Within r²SCAN, one H atom captured by and sitting in an O vacancy of amorphous Ga<sub>2</sub>O<sub>3</sub> (remark: a learned potential made the glass; not checked against measurements) is found to have a standard deviation over sites of the lowest single-hop barrier (charge +1, from H on metal to a hydroxyl) of 0.34 eV and a standard deviation over sites of the lowest single-hop barrier (charge +1, H moves among the metals) of 0.58 eV.